compound & space group & system & functional & remark & result & observed \\
\hline
metallic silver & No. 166 & (0001) surface plane, 4.9 Å slab & EAM (force field) & - & surface energy γ 0.90 J/m² & Ag (Fm-3m): mean surface energy 1.13 J/m² \\
LaBa$_3$As$_2$ & No. 71 & (100) surface plane, 9.3 Å slab & DFT-PBEsol & - & surface energy γ 0.42 J/m² & - \\
Ga$_2$InPAs$_2$ & No. 8 & - & DFT (LDA) & - & cell volume per atom 23.0 Å³ per atom & - \\
InTe & P63/mmc & As substituting for Te, 1 in 16 & DFT-PBEsol & doubtful & M$_{tot}$ per cell 0.000 μB; largest single-site spin moment (m$_{max}$) 0.000 μB & - \\
cubic strontium difluoride & No. 225 & In substitutional on Sr, 1 out of 8 & DFT-PBE & - & M$_{tot}$ per cell 1 μB; largest single-site spin moment (m$_{max}$) 0.408 μB & - \\
6H-carborundum & No. 186 & Ga substitutional on Si (site 3 of 3), 1 out of 24 & DFT-PBEsol & - & lattice parameter a 3.085 Å; cell length c 15.19 Å; average distance from the impurity site to the 4 nearest atoms 1.991 Å; volumetric strain based on volume per atom 0.741 % & - \\
WZ aluminium arsenide & - & neutral Al-on-As antisite, Al-rich limit, 72-atom supercell & MACE-MPA-0 (machine-learned potential) & - & E$_{form}$ 1.54 eV & - \\
Sn3S2Se3Te & Cm & sheet, 1 layer & PBE+D3(BJ) & - & DOS near E$_F$ (about ±0.2 eV) 0.163 states/eV per atom & - \\
Mo$_2$WSi$_6$ & No. 21 & - & PET-MAD-S 1.6 (machine-learned potential) & - & bulk modulus B$_0$ 187 GPa & - \\
diniobium pentoxide & - & neutral Nb vacancy defect (5-fold site) in a sheet, 28 atoms/cell & DFT (r2SCAN) & - & calculated energy gap between occupied and unoccupied states 0.202 eV & - \\
AlGaO$_3$ & No. 161 & - & PBE+D3 & - & formation enthalpy -2.45 eV per atom & - \\
monoclinic hafnium(IV) oxide & No. 14 & (010) surface plane, 10.3 Å slab & DFT-PBEsol & - & E$_{vac}$ − E$_{VBM}$ 3.64 eV & - \\
theta-TaN & P-6m2 & - & DFT (LDA) & - & DOS near E$_F$ (about ±0.4 eV) 0.063 states/eV per atom & - \\
ordered W$_{0.5}$Mo$_{0.5}$Se$_{1.75}$Te$_{0.25}$ & No. 6 & neutral Se vacancy defect (site 7 of 7), 24 atoms/cell & PBE+D3(BJ) & - & mean outward relaxation of the nearest neighbours around the defect -0.043 Å; largest displacement of a host atom 0.050 Å & - \\
ordered AlP$_{0.5}$As$_{0.25}$Sb$_{0.25}$ & No. 160 & - & r²SCAN+rVV10 & - & cell volume per atom 23.0 Å³ per atom & - \\
Na2CdSnS4 & I-42m & (001) surface, 13.1 Å film & DFT-PBE & doubtful: it includes the strain energy of another functional's geometry & surface energy γ 0.63 J/m² & - \\